First-principles data

AlN(0001) with 3/4 ML NH$_{2}$ and 1/4 ML NH$_{3}$ on the top-layer Al atoms, reaction N-H* + Hf(MeCp)2Me(OMe) → N-Hf(MeCp)2(OMe)* + CH4 (Hf(MeCp)2Me(OMe) = methoxo(methyl)bis(methylcyclopentadienyl)hafnium), 10 Pa gas pressure, 1.00 nm² cell by transition-state theory on r2SCAN+rVV10 (remark: not checked against measurements; the polar slab has an unscreened field) -> E$_{a}$,des of the gaseous product at 250 °C (Arrhenius) 0.14 eV, log10 of the frequency factor for desorption of the gaseous product in s⁻¹ at 250 °C 13.3, log10 k$_{des}$ (k$_{des}$ in s⁻¹) for the gaseous product at 250 °C 12.0